DFT results

| crystal | symmetry | case | method | remark | result | measured |
|---|---|---|---|---|---|---|
| SiTe2 | I-42d, No. 122 | +1.6% uniaxial strain along [001] | DFT (PBEsol) | - | min. optical phonon freq. at Γ (imag. as negative) 40.25 1/cm; direction-averaged lattice contribution to the thermal conductivity at 300 K 1.503 W m⁻¹ K⁻¹; in-plane (⊥ c) lattice thermal conductivity at 300 K 1.289 W m⁻¹ K⁻¹; c-axis lattice thermal conductivity at 300 K 1.930 W m⁻¹ K⁻¹; orientation-averaged phonon thermal conductivity at 300 K for isotopically pure material 1.536 W m⁻¹ K⁻¹ | - |
| Hf2N2S | I4/mmm, No. 139 | - | r2SCAN meta-GGA | - | calculated band gap 1.94 eV | - |
| Au4Ga3 | I4/mmm, No. 139 | on the lattice of Au4Al3 | DFT (PBEsol) | without LO-TO splitting | highest optical phonon frequency at Γ 215 1/cm | - |
| CoCr3Nb2 | R-3m, No. 166 | - | MACE-MPA-0 (machine-learned potential) | - | elastic stiffness coefficient c44 71.14 GPa; VRH Poisson's ratio 0.332; speed of sound (longitudinal, polycrystalline) 5.965 km s⁻¹; speed of sound (shear waves, polycrystal) 2.990 km s⁻¹; θ_D from elastic constants 417.5 K | - |
| coesite (O2Si) | - | +0.5% biaxial strain in the (010) plane | HSE06+BSE | - | ground-state direct-exciton binding energy 1.013 eV; n(589 nm) with excitonic effects 1.644 | unstrained O2Si (coesite, C2/c): refractive index 1.59 (at 589 nm, mean index); unstrained O2Si (α-quartz, P3121): exciton binding energy 0.6 eV (single crystal, approximate, absorption edge minus first exciton peak) |
| Pt5Rh | C2/m, No. 12 | +3.6% uniaxial strain along [100] | HSE06 hybrid DFT | - | density of electronic states g(E) within roughly 0.2 eV on either side of the Fermi level 1.214 states/eV per atom; strain energy per atom 5.113 meV/atom; tension-positive uniaxial stress 2.963 GPa | - |
| AgNi5 | P4/mmm, No. 123 | - | r2SCAN meta-GGA | - | density of electronic states g(E) within roughly 0.2 eV on either side of the Fermi level 1.122 states/eV per atom; near-E_F spin polarization -75.17 %; largest on-site spin moment 0.807 μ_B | - |
| AuPdZn | I4mm, No. 107 | - | PET-OMAD-S (machine-learned potential) | - | min. optical phonon freq. at Γ (imag. as negative) 100.4 1/cm | - |
| AuGaTiZn | Pmmm, No. 47 | - | r2SCAN meta-GGA | - | electron-phonon interaction constant lambda 0.309; electronic mean free path ℓ at 300 K 7.629 nm | - |
| Au2BNiSc | P4/mmm, No. 123 | - | HSEsol | - | average volume per atom 14.7 Å³/atom | - |
| AlGaPd2Sr | I-4m2, No. 119 | on the lattice of SrMgPd2Ga | HSE06 hybrid DFT | - | calculated band gap 0.00 eV | - |
| AlNi4Sc | Cmmm, No. 65 | - | MACE-MPA-0 (machine-learned potential) | - | min. optical phonon freq. at Γ (imag. as negative) 78.92 1/cm | - |
| PTe2Y3 | P-3m1, No. 164 | - | PET-OMat-S (machine-learned potential) | - | ΔE_f -1.50 eV atom⁻¹ | - |
| Cd2RuTi3 | P4/mmm, No. 123 | - | DFT (PBEsol) | without LO-TO splitting | highest optical phonon frequency at Γ 289 1/cm | - |
| Cd5S5SnTe | P3m1, No. 156 | - | MACE-MPA-0 (machine-learned potential) | without LO-TO splitting | highest optical phonon frequency at Γ 250 1/cm | - |
| AgLa2Si | Fm-3m, No. 225 | - | DFT (PBEsol) | - | average volume per atom 25.4 Å³/atom | - |
| Au2CsK2P2Rb | Pm, No. 6 | - | DFT (PBEsol) | - | average volume per atom 29.8 Å³/atom | - |
| PbBiVO5 | P-1 | at 2.5 GPa | r2SCAN meta-GGA | - | static relative permittivity 27.7 | - |
| Bi2NaO6Sc | R3, No. 146 | +1.5% biaxial strain in the (0001) plane | r2SCAN meta-GGA | - | strain energy per atom 4.349 meV/atom; average in-plane stress (tensile positive) 3.279 GPa | - |
| AlInPd2 | P4/mmm, No. 123 | - | DFT (PBEsol) | without LO-TO splitting | highest optical phonon frequency at Γ 286 1/cm | - |
| CaCdNi2 | R-3m, No. 166 | - | HSE06 hybrid DFT | - | ΔE_f -0.04 eV atom⁻¹ | - |
| Mg2CdTe3 | Cc | - | PBEsol+D3 | doubtful: it includes the strain energy of another functional's geometry | ΔE_f -0.63 eV atom⁻¹ | - |
| BaGe2PtSn | I4mm, No. 107 | - | r2SCAN+SOC | - | calculated band gap 0.00 eV | - |
| L12 Pt3V | - | +1% uniaxial strain along [111] | r2SCAN meta-GGA | - | min. optical phonon freq. at Γ (imag. as negative) 110.5 1/cm | - |